Calculated properties

DFT-PBEsol run on GaAl2N3 in C222, at 2.5 GPa finished: effective mass of electrons = 0.38 m₀